Calculated properties

formula & symmetry & functional & average electron effective mass [m0] \\
\hline
Li6HfTi2N6 & P-3 & r2SCAN & 1.04 \\
tetragonal SiS2 & P42/nmc & r2SCAN+rVV10 & 0.41 \\
orthorhombic NaCN & Imm2 & r2SCAN+rVV10 & 1.23 \\
tetragonal CsAuIBr2 & I4/mmm & r2SCAN+rVV10 & 0.24 \\
monoclinic Ba2PbTeO6 & C2/m & r2SCAN & 0.45 \\
triclinic Ca2NbN3 & P-1 & r2SCAN & 0.45 \\
tetragonal LaAgSe2 & P-421m & r2SCAN & 0.32 \\
rhombohedral BaPb2O3 & R-3m & r2SCAN & 0.41 \\